Calculated properties

Ni4Pt2PdCoGe2Si2 (I4mm) | r2SCAN meta-GGA | N(E) within ~0.4 eV of EF 0.385 states/eV per atom | Γ-point frequency of the computational cell's topmost phonon branch 416.5 cm-1 | ΔE_mix vs. P4mm PdPtNi2GeSi and P4mm CoPtNi2GeSi -2.661 meV per atom
intermetallic VCo5 (Cmmm) | r²SCAN+rVV10 (remark: doubtful) | N(E) within ~0.4 eV of EF 0.863 states/eV per atom | degree of spin polarisation around EF -57.52 % | largest on-site spin moment 1.796 μ_B
tungsten nickel aluminum germanide W2Ni4Al3Ge3 (I4/mmm) | r2SCAN meta-GGA | N(E) within ~0.4 eV of EF 0.505 states/eV per atom
Zr2CB (P4mm) | vdW-DF2 | N(E) within ~0.4 eV of EF 0.415 states/eV per atom
Ti6Nb2MoNi3 (Cmmm) | HSE06 hybrid DFT | N(E) within ~0.4 eV of EF 0.745 states/eV per atom | ΔE_mix vs. P4/mmm Ti2NbNi and P4/mmm Ti2MoNi 13.30 meV per atom
intermetallic Nb2Co3Ni3 (C222) | DFT-LDA | N(E) within ~0.4 eV of EF 1.098 states/eV per atom | degree of spin polarisation around EF -17.88 % | largest on-site spin moment 0.621 μ_B | ΔE_mix vs. I4/mmm NbCo3 and I4/mmm NbNi3 17.41 meV per atom
titanium aluminum boride TiAlB4 (P6/mmm), SL with (m, n) = (2, 2) | DFT (PBEsol) | N(E) within ~0.4 eV of EF 0.202 states/eV per atom
hafnium tungsten silicide HfWSi (Pnma) | r²SCAN+SOC | N(E) within ~0.4 eV of EF 0.353 states/eV per atom